Simulation summary

| Crystal | Space group | Case | Method | Average nearest-neighbor distance [Å] | Slab thickness between the outermost nuclei [Å] | Shortest interatomic distance [Å] |
|---|---|---|---|---|---|---|
| hexagonal magnesium vanadium aluminum carbide (MgV₄AlC₂) | P6̄m2, no. 187 | (112̄0) facet, 4.4 Å film | r2SCAN | 2.133 | 3.211 | 1.888 |
| Ta2NbIn2Se6 | R32 | (10-11) surface, 10.1 Å film | r2SCAN | 2.619 | 9.809 | 2.455 |